Simulation summary

Q: What does RPBE//rev-vdW-DF2 give for the reaction Al(iPr-amd)Cl2* → Al(iPr-amd)Cl* + Cl* on Al-terminated θ-CuAl2(001) (iPr-amd: N,N'-diisopropylacetamidinate)?
A: The energy of the transition state relative to the gas-phase reactant is 1.29 eV.

Task: estimate the rev-vdW-DF2 result for the reaction AlH3(N(CH3)3)* → AlH3* + N(CH3)3* on Ir(111) precovered with 11.6 F per nm² (periodic surface cell of 1.03 square nanometres) (remark: this method missed its lab check on clean surfaces' barriers; only an estimate, as no saddle converged).
Answer: energy of the transition state relative to the gas-phase reactant -3.80 eV

Q: What does RPBE//rev-vdW-DF2 give for the reaction Mo((CH3)3CN)2(N(CH3)2)2* → Mo((CH3)3CN)(N(CH3)2)2* + (CH3)3CN* on Mo(110) precovered with 9.1 H per nm² (periodic surface cell of 1.75 square nanometres)?
A: The energy of the transition state relative to the gas-phase reactant is 0.65 eV and the energy of the transition state less that on the clean surface, both relative to the gas is 0.87 eV.

Q: What does RPBE//rev-vdW-DF2 give for the reaction Rh(EtCp)(cod)* → Rh(cyclo[CCH2CH2CHCHCH2CH2CH])(EtCp)* + H* on Rh(211) (cod: 1,5-cyclooctadiene)?
A: The energy of the transition state relative to the gas-phase reactant is 0.92 eV.

Q: What does rev-vdW-DF2 give for bond cleavage in MoO2Cl2* forming MoOCl2* + O* on Si-terminated tetragonal MoSi2(112) after preadsorption of 7.3 O atoms nm⁻² (periodic surface cell of 1.24 square nanometres) (remark: this method missed its lab check on clean surfaces' barriers; the layer has a lower arrangement that the search missed; the surface itself rearranges; may include a further rebuilding of the surface; only an estimate, as no saddle converged)?
A: The energy of the transition state relative to the gas-phase reactant is -3.08 eV.

Q: What does RPBE//rev-vdW-DF2 give for Ru(C6H6)(chd)* dissociation to Ru(C6H6)* + chd* on the (0001) surface of ruthenium (chd: 1,3-cyclohexadiene) (remark: the path may rise further; only an estimate, as no saddle converged)?
A: The energy of the transition state relative to the gas-phase reactant is 1.90 eV.

Task: estimate the RPBE//rev-vdW-DF2 result for the reaction CH3CH2CH2CH3* → CH3CH2CH2CH2* + H* on Al/Sc-terminated Al3Sc(111).
Answer: energy of the transition state relative to the gas-phase reactant 1.76 eV

Q: What does RPBE//rev-vdW-DF2 give for AlH2(N(CH3)2)(ads) → AlH2(ads) + N(CH3)2(ads) on IrAl(110) (Al/Ir-terminated)?
A: The energy of the transition state relative to the gas-phase reactant is -1.54 eV.

Task: estimate the r²SCAN+rVV10//rev-vdW-DF2 result for RuO4_ads → RuO3_ads + O_ads on aluminum-terminated RuAl(100) (remark: the same calculation in rev-vdW-DF2 missed its lab check; the barrier may be too low, as DFT didn't follow the whole path).
Answer: energy of the transition state relative to the gas-phase reactant -7.52 eV

Task: estimate the RPBE//rev-vdW-DF2 result for the reaction SiCl3N(CH3)2* → N(CH3)2* + SiCl3* on Si-terminated MnP-type RhSi(011) (axes b < a < c) (remark: further bonds break past the saddle).
Answer: energy of the transition state relative to the gas-phase reactant 1.07 eV

Q: What does RPBE//rev-vdW-DF2 give for SiBr3CH3_ads → SiBr2CH3_ads + Br_ads on silicon-terminated NbSi2(10-12) (remark: the surface itself rearranges)?
A: The energy of the transition state relative to the gas-phase reactant is 0.93 eV.

Task: estimate the RPBE//rev-vdW-DF2 result for the reaction Si2Cl6* → 2 SiCl3* on Si-terminated C49-TiSi2(021) (axes a < c < b) (remark: only an estimate, as no saddle converged; further bonds break past the saddle).
Answer: energy of the transition state relative to the gas-phase reactant 1.75 eV